DFT results

When AgHfPt (I4mm) is calculated with DFT (r2SCAN), the elastic stiffness constant C13 is 110.8 GPa, the elastic stiffness constant C33 is 252.0 GPa, the elastic stiffness constant C44 is 71.33 GPa and the Poisson's ratio (Voigt–Reuss–Hill average) is 0.324.

When AgGaLaNi (R3m) is calculated with DFT (PBEsol), the elastic stiffness constant C13 is 64.15 GPa, the elastic stiffness constant C33 is 97.30 GPa, the elastic stiffness constant C44 is 28.63 GPa, the Poisson's ratio (Voigt–Reuss–Hill average) is 0.354, the speed of sound (longitudinal, polycrystalline) is 3.923 km/s and the speed of sound (shear waves, polycrystal) is 1.863 km/s.

We ran DFT (PBEsol) on Cd₂HgS₅Zn₂ (R3m) and found that its elastic stiffness constant C13 is 46.61 GPa, its elastic stiffness constant C33 is 121.3 GPa, its elastic stiffness constant C44 is 18.14 GPa, its Poisson's ratio (Voigt–Reuss–Hill average) is 0.353, its speed of sound (longitudinal, polycrystalline) is 4.215 km/s and its speed of sound (shear waves, polycrystal) is 2.006 km/s.

When Co₅Cu (P6̄2m) is calculated with DFT (PBEsol), the elastic stiffness constant C13 is 130.4 GPa, the elastic stiffness constant C33 is 436.8 GPa, the elastic stiffness constant C44 is 97.78 GPa, the highest spin magnetic moment among all atomic sites is 1.638 μ_B, the Poisson's ratio (Voigt–Reuss–Hill average) is 0.293 and the speed of sound (longitudinal, polycrystalline) is 6.335 km/s.